{"formula": "Ta2NbW2C5", "sg": "No. 166", "case": "P = 10 GPa", "xc": "DFT-PBE", "DOS near E_F (about ±0.2 eV) [states/eV per atom]": 0.313}
{"formula": "WTaSe3Te", "sg": "P3m1", "xc": "DFT-r2SCAN", "DOS near E_F (about ±0.2 eV) [states/eV per atom]": 0.447}
{"formula": "AlCu", "sg": "No. 221", "xc": "r2SCAN+SOC", "DOS near E_F (about ±0.2 eV) [states/eV per atom]": 0.288, "Fermi velocity averaged over the Fermi surface [10⁵ m/s]": 9.118}
{"formula": "RuNiAl4", "sg": "R-3m", "xc": "DFT-r2SCAN", "DOS near E_F (about ±0.2 eV) [states/eV per atom]": 0.525}
{"formula": "TiHf2TaSi4", "sg": "No. 47", "xc": "DFT-PBE", "DOS near E_F (about ±0.2 eV) [states/eV per atom]": 0.548}
{"formula": "LiAuTaCl6", "sg": "R3", "xc": "MS2", "DOS near E_F (about ±0.2 eV) [states/eV per atom]": 0.639}
{"formula": "RhBi", "sg": "P63/mmc", "case": "on the lattice of PtBi", "xc": "LDA (VWN)", "DOS near E_F (about ±0.2 eV) [states/eV per atom]": 0.930, "Fermi velocity averaged over the Fermi surface [10⁵ m/s]": 5.040}
{"formula": "InGa2SbBi2", "sg": "No. 156", "xc": "DFT-r2SCAN", "DOS near E_F (about ±0.2 eV) [states/eV per atom]": 0.045}
{"formula": "HfNbCN", "sg": "R3m", "case": "-1.5% uniaxial strain along [1-100]", "xc": "DFT-PBE", "DOS near E_F (about ±0.2 eV) [states/eV per atom]": 0.334, "Fermi velocity averaged over the Fermi surface [10⁵ m/s]": 6.605, "elastic strain energy [meV/atom]": 3.481, "uniaxial tensile stress (negative in compression) [GPa]": -6.510}
{"formula": "hafnium monosilicide", "sg": "No. 225", "xc": "SCAN", "DOS near E_F (about ±0.2 eV) [states/eV per atom]": 0.241, "Fermi velocity averaged over the Fermi surface [10⁵ m/s]": 4.703}
{"formula": "RuPt", "sg": "No. 187", "case": "under biaxial strain of -3% in the (11-20) plane", "xc": "DFT-PBEsol", "DOS near E_F (about ±0.2 eV) [states/eV per atom]": 1.246, "Fermi velocity averaged over the Fermi surface [10⁵ m/s]": 3.796, "elastic strain energy [meV/atom]": 35.68, "average of the two in-plane principal stresses (tension taken as positive) [GPa]": -12.32}
{"formula": "Ga4As3Bi", "sg": "No. 25", "case": "under biaxial strain of -1.5% in the (001) plane", "xc": "LAK", "DOS near E_F (about ±0.2 eV) [states/eV per atom]": 0.005}